Q: What does LDA give for the (1 1 0) face of Ti4CrN5 (titanium chromium nitride) (space group I4/mmm) (8.4 Å thick film) (remark: not the ground state)?
A: The density of states within about 0.2 eV of the Fermi level is 0.372 states/eV per atom, the spin polarisation near the Fermi level is -8.46 % and the largest spin moment on one atom is 3.386 μB.

Q: What does PBEsol give for the (1 0 0) face of CoNi2Zn intermetallic (space group I4/mmm) (3.5 Å thick film)?
A: The density of states within about 0.2 eV of the Fermi level is 1.412 states/eV per atom, the spin polarisation near the Fermi level is -66.35 % and the largest spin moment on one atom is 1.682 μB.

Task: estimate the r2SCAN result for the (100) surface of LaTiPt2Zn (space group I-4m2) (4.0 Å film).
Answer: density of states within about 0.2 eV of the Fermi level 1.094 states/eV per atom

Task: estimate the HSEsol result for the (11-20) surface of Fe2Co (space group P-6m2) (6.1 Å film).
Answer: density of states within about 0.2 eV of the Fermi level 0.295 states/eV per atom, spin polarisation near the Fermi level -27.16 % and largest spin moment on one atom 3.238 μB

Q: What does r²SCAN+D3(BJ)+SOC give for the (1 0 1) face of Ag4Sn intermetallic (space group I4/m) (3.5 Å thick film)?
A: The density of states within about 0.2 eV of the Fermi level is 0.356 states/eV per atom.

Task: estimate the LDA result for a two-dimensional (2D) nanosheet of VSe2 (vanadium selenide) (space group Cmce) (4-layer slab).
Answer: density of states within about 0.2 eV of the Fermi level 0.548 states/eV per atom, spin polarisation near the Fermi level -28.23 % and largest spin moment on one atom 0.849 μB

Task: estimate the HSE06 result for the (0 0 1) face of IrGa2O6 (iridium gallium oxide) (space group Pnnm) (12.5 Å thick film).
Answer: density of states within about 0.2 eV of the Fermi level 0.149 states/eV per atom

Task: estimate the HISS result for the (11-20) face of YCo2Zn intermetallic (space group R3m) (4.0 Å thick film).
Answer: density of states within about 0.2 eV of the Fermi level 0.243 states/eV per atom, spin polarisation near the Fermi level 45.42 % and largest spin moment on one atom 1.937 μB

Q: What does HSEsol+SOC give for a slab cut parallel to the (10-10) plane of Rh2In2Sn intermetallic (≈8-Å-thick layer with the outermost In substituted by Pb, indices in the ordered crystal's lattice basis)?
A: The density of states within about 0.2 eV of the Fermi level is 0.383 states/eV per atom.

Task: estimate the HSE06 result for MnPt3Cu intermetallic (space group Cmcm) (remark: not the ground state).
Answer: density of states within about 0.2 eV of the Fermi level 0.361 states/eV per atom, spin polarisation near the Fermi level -10.93 % and largest spin moment on one atom 4.322 μB

Task: estimate the LDA result for the (1 1 0) face of RhZn8 intermetallic (space group I4/mmm) (11.5 Å thick film) (remark: doubtful).
Answer: density of states within about 0.2 eV of the Fermi level 0.343 states/eV per atom

Q: What does PBEsol give for the (1 1 0) face of RhPd8 intermetallic (space group I4/mmm) (17.4 Å thick film)?
A: The density of states within about 0.2 eV of the Fermi level is 2.168 states/eV per atom.